DFT results

Within PET-OMat-S (machine-learned potential), Mn4CuTe8 (space group F-43m) (remark: without LO-TO splitting) is found to have a top zone-centre optical mode of 218 1/cm.
Within PET-OMat-S (machine-learned potential), Sr4SbAsBr2 (space group P21/m) (remark: without LO-TO splitting) is found to have a top zone-centre optical mode of 168 1/cm.
Within r2SCAN meta-GGA, RbReO4 (space group I41/a) (remark: without LO-TO splitting) is found to have a top zone-centre optical mode of 1000 1/cm.
Within HSE06 hybrid DFT, Ti4PbSiN2 (space group P-6m2) (remark: without LO-TO splitting) is found to have a top zone-centre optical mode of 573 1/cm.
Within Stillinger-Weber (force field), Cd5ZnSe3Te3 (space group P3m1, #156) (remark: without LO-TO splitting) is found to have a top zone-centre optical mode of 290 1/cm.
Within r2SCAN meta-GGA, Au2Pb3 (space group P6_3/mmc, #194) (remark: without LO-TO splitting) is found to have a top zone-centre optical mode of 101 1/cm.
La12CoAuIn4 (space group P-62m) was studied in PET-OMat-S (machine-learned potential) (remark: without LO-TO splitting), where its top zone-centre optical mode equals 134 1/cm.
Tl2PdSe2 (space group Immm) was studied in PET-OMAD-S (machine-learned potential) (remark: without LO-TO splitting), where its top zone-centre optical mode equals 230 1/cm.